First-principles data

clean (110) facet of W, reaction Mo(C6H6)2 → Mo(C6H6)* + C6H6* at a full inhibitor layer of butanethiol (bound by BuSH → C4H9S* + ½ H2; 6.1 per nm²), less one molecule per cell,, 1.48 nm² surface unit cell, gas-phase pressure of 10 Pa by transition-state theory on r²SCAN+rVV10 (remark: not checked against measurements; from a constrained structure, not a true saddle; the inhibitors move aside, over an unknown barrier; the reference layer relaxed to a lower form; the top may be a constrained point on the way into the layer; with estimated vibrations) => log10 of the prefactor of the reaction from the adsorbed state in s⁻¹ (250 °C) 11.9, log10 of the rate constant of the reaction from the adsorbed state in s⁻¹ (250 °C) -34.7
a-HfO₂ surface terminated by OH (6.7 nm⁻²), with Ru(PhEt)(Et-chd) anchored through Ru to the O of a surface O-H group whose H has moved to the Et-chd ligand, reaction Ru(PhEt)(Et-chd·H)* + H2 → RuH(PhEt)(Et-chd·H)* + H* (with that H on an atom that held the fragment), 1.19 nm² surface unit cell, gas-phase pressure of 10 Pa by transition-state theory on optB88-vdW//r²SCAN+rVV10 (remark: not checked against measurements; a lower path may exist; one patch of a glass that a learned potential made; the precursor's own reaction is doubtful; the product can fall back, so it assumes a further step that takes 1 s; with estimated vibrations) => log10 of the net rate per site in s⁻¹, ignoring competing reactions (150 °C) -23.1, log10 of the net rate per site in s⁻¹, ignoring competing reactions (250 °C) -20.7, log10 of the net rate per site in s⁻¹, ignoring competing reactions (350 °C) -19.1, log10 of the net rate per site in s⁻¹, ignoring competing reactions (450 °C) -17.9
bare Ru(0001), reaction HfCl4 → HfCl3* + Cl* at a full inhibitor layer of acetone (bound by acetone → C3H5O* + ½ H2; 4.4 per nm²), less one molecule per cell,, 1.57 nm² cell, gas at 10 Pa by transition-state theory on r²SCAN+rVV10 (remark: not checked against measurements; from a constrained structure, not a true saddle; the inhibitors move aside, over an unknown barrier; the product can fall back, so it assumes a further step that takes 1 s; with estimated vibrations) => log10 of the net rate per site in s⁻¹, ignoring competing reactions (150 °C) 4.2, log10 of the net rate per site in s⁻¹, ignoring competing reactions (250 °C) 4.0, log10 of the net rate per site in s⁻¹, ignoring competing reactions (350 °C) 1.7
bare TiN(100), reaction AlH3(NMe3) → AlH3* + NMe3* (AlH3(NMe3) = trihydrido(trimethylamine)aluminium), 1.16 nm² cell by optB88-vdW//r²SCAN+rVV10 (remark: not checked against measurements) => reaction energy (from the separated reactants to the adsorbed products) -2.19 eV
clean (110) facet of Mo, MoO2Cl2 adsorbed on a full inhibitor layer of CF3C2H4SH (bound by CF3C2H4SH → C3H4SF3* + ½ H2; 5.9 per nm²), 1.54 nm² surface unit cell, gas-phase pressure of 10 Pa by transition-state theory on rev-vdW-DF2//r²SCAN+rVV10 (remark: not checked against measurements; it binds more strongly between the inhibitors; its electronic state is in doubt; with estimated vibrations) => log10 of the equilibrium fractional coverage by the intact molecule, ignoring reactions (400 °C) -11.6
amorphous Al₂O₃ film surface with an areal OH density of 7.2/nm², bis(acetylacetonato)dicarbonylruthenium adsorbed, 2.22 nm² of surface per supercell by r²SCAN+rVV10 (remark: one patch of a glass that a learned potential made; the slab has a lower form) => shortest distance from the molecule's O to the surface's H 1.77 Å, net Bader charge of the adsorbed molecule 0.00 e
clean (111) facet of Cu, reaction Al(iBu)3 → Al(iBu)2* + iBu* (Al(iBu)3 = triisobutylaluminium), 1.48 nm² of surface per supercell by r²SCAN+rVV10 => Bader charge of the reacting Al atom at the transition state 2.08 e, Bader charge of the reacting C atom at the transition state -0.26 e
Si0.5Ge0.5(100), with OH on each dimer's Si and H on its Ge, on alternate sides of the row, reaction Ge-H* + MoCl5 → Ge-MoCl4* + HCl, 1.22 nm² cell, gas at 10 Pa by transition-state theory on optB88-vdW//r²SCAN+rVV10 (remark: r2SCAN+rVV10 missed its lab check on sticking probabilities; a higher saddle may lie on the way; an unconfirmed saddle; one random arrangement of the alloy; with estimated vibrations) => log10 of the rate constant of the reaction from the adsorbed state in s⁻¹ (250 °C) 4.8
amorphous SiO2 with 4.1 OH per nm², dicarbonyl(cyclopentadienyl)(ethyl)ruthenium adsorbed on a full inhibitor layer of acetic acid (bound by AcOH + OH* → C2H3O2* + H2O; 3.4 per nm²), 1.45 nm² cell by ωB97M-V//r²SCAN+rVV10 (remark: not checked against measurements; one patch of a glass that a learned potential made; the slab has a lower form) => molecular adsorption energy (negative if bound) -0.79 eV